First-principles data

Q: What does PBEsol on HSE06 geometries give for a pair made of a Ca-on-Ga substitution and a Si-on-Ga substitution in wurtzite gallium(III) nitride (No. 186) (charge +1, spin 1/2, about C1 symmetry, nucleus: Ga with 4 N at 1.94 to 1.95 Å, 3.38 Å from the atom with the most spin) (remark: the isotropic part lacks core polarization)?
A: The ⁶⁹Ga isotropic hyperfine coupling is -15.7 MHz and the dipolar hyperfine coupling T(⁶⁹Ga) (A∥ = A$_{iso}$ + 2T) is 0.61 MHz.